Simulation summary

one-shot HSE06 on r2SCAN+rVV10 orbitals and geometries run on a free-standing (001) film of 6 cation layers cut from polar orthorhombic (Pca21) HfO2, polar axis c, with 2 HF taken up on each face per 26 Å² cell, faces named by its polarization as cut (remark: not checked against measurements; the film left that phase as it relaxed, and what it became depends on the search; sensitive to the arrangement of H; the k-mesh can miss a band edge) finished: electron affinity (polarization's positive face) = 1.24 eV